## isolated neutral Pd–Pb diatomic system, lowest electronic state found, spin-unrestricted
scalar-relativistic CCSD(T) results
remark: unlike r2SCAN's
N_α − N_β at R = 1.6 Å: 0.00

## isolated neutral K–Sb diatomic system, lowest electronic state found, spin-unrestricted
scalar-relativistic r2SCAN results
N_α − N_β at R = 1.3 Å: 0.00
N_α − N_β at R = 1.4 Å: 0.00
N_α − N_β at R = 1.5 Å: 0.00
N_α − N_β at R = 1.6 Å: 0.00
N_α − N_β at R = 1.8 Å: 0.00
N_α − N_β at R = 2 Å: 0.00

## isolated neutral C–Os diatomic system, lowest electronic state found, spin-unrestricted
scalar-relativistic r2SCAN results
N_α − N_β at R = 0.2 Å: 0.00
N_α − N_β at R = 0.25 Å: 0.00
N_α − N_β at R = 0.3 Å: 0.00
N_α − N_β at R = 0.35 Å: 0.00
N_α − N_β at R = 0.4 Å: 0.00
N_α − N_β at R = 0.45 Å: 0.00

## isolated neutral Ag–Re diatomic system, lowest electronic state found, spin-unrestricted
scalar-relativistic r2SCAN results
N_α − N_β at R = 0.9 Å: 2
N_α − N_β at R = 1 Å: 2
N_α − N_β at R = 1.1 Å: 2
N_α − N_β at R = 1.2 Å: 2
N_α − N_β at R = 1.3 Å: 2
N_α − N_β at R = 1.4 Å: 4

## isolated neutral Ga–Cs diatomic system, lowest electronic state found, spin-unrestricted
scalar-relativistic LDA results
remark: unlike r2SCAN's
N_α − N_β at R = 0.35 Å: 2
N_α − N_β at R = 0.4 Å: 2

## isolated neutral Cd–Ta diatomic system, lowest electronic state found, spin-unrestricted
scalar-relativistic PBE0 results
remark: unlike r2SCAN's
N_α − N_β at R = 0.4 Å: 3
N_α − N_β at R = 2.8 Å: 3

## isolated neutral C–Lu diatomic system, lowest electronic state found, spin-unrestricted
scalar-relativistic r2SCAN results
remark: spin-contaminated, so the true ground state's may differ
N_α − N_β at R = 0.25 Å: 1

## isolated neutral Pd–Au diatomic system, lowest electronic state found, spin-unrestricted
scalar-relativistic r2SCAN results
N_α − N_β at R = 2 Å: 1
N_α − N_β at R = 2.2 Å: 1
N_α − N_β at R = 2.4 Å: 1

## an isolated pair of neutral K and Sc atoms, lowest electronic state found, spin-unrestricted
scalar-relativistic r2SCAN results
N_α − N_β at R = 0.2 Å: 2
N_α − N_β at R = 0.25 Å: 2
N_α − N_β at R = 0.3 Å: 0.00
N_α − N_β at R = 0.35 Å: 0.00
N_α − N_β at R = 0.4 Å: 2
N_α − N_β at R = 0.45 Å: 2

## isolated neutral Tc–Cs diatomic system, lowest electronic state found, spin-unrestricted
scalar-relativistic ωB97M-V results
remark: unlike r2SCAN's
N_α − N_β at R = 0.5 Å: 2
N_α − N_β at R = 1.8 Å: 2
N_α − N_β at R = 2 Å: 2
N_α − N_β at R = 2.4 Å: 2

## isolated neutral Cl–Ni diatomic system, lowest electronic state found, spin-unrestricted
scalar-relativistic Hartree-Fock results
remark: unlike r2SCAN's
N_α − N_β at R = 1.8 Å: 3

## an isolated pair of neutral N and W atoms, lowest electronic state found, spin-unrestricted
scalar-relativistic r2SCAN results
N_α − N_β at R = 0.2 Å: 1
N_α − N_β at R = 0.25 Å: 1
N_α − N_β at R = 0.3 Å: 1
N_α − N_β at R = 0.35 Å: 1
N_α − N_β at R = 0.4 Å: 1
N_α − N_β at R = 0.45 Å: 1

## isolated neutral He–Tl diatomic system, lowest electronic state found, spin-unrestricted
scalar-relativistic r2SCAN results
N_α − N_β at R = 2.4 Å: 1
N_α − N_β at R = 2.6 Å: 1
N_α − N_β at R = 2.8 Å: 1

## an isolated pair of neutral Nb and In atoms, lowest electronic state found, spin-unrestricted
scalar-relativistic MP2 results
remark: unlike r2SCAN's
N_α − N_β at R = 0.4 Å: 2
N_α − N_β at R = 0.45 Å: 2
N_α − N_β at R = 1.6 Å: 0.00

## an isolated pair of neutral Ca and Zr atoms, lowest electronic state found, spin-unrestricted
scalar-relativistic ωB97M-V results
remark: unlike r2SCAN's
N_α − N_β at R = 0.8 Å: 0.00
N_α − N_β at R = 1 Å: 2
N_α − N_β at R = 1.8 Å: 0.00
N_α − N_β at R = 2 Å: 0.00
N_α − N_β at R = 2.2 Å: 0.00

## an isolated pair of neutral Pd and Xe atoms, lowest electronic state found, spin-unrestricted
scalar-relativistic MP2 results
remark: unlike r2SCAN's
N_α − N_β at R = 0.5 Å: 0.00